DFT results

Formula	Space group	Case	Functional	Remark	Result
FeCoPtNi intermetallic	Pmmm	+1.5% uniaxial strain along [010], other dimensions held	PBEsol	doubtful	average Fermi velocity 3.654 10⁵ m/s
NiPd intermetallic	C2/m	-	AM05	-	total magnetic moment per atom 0.5 Bohr magnetons per atom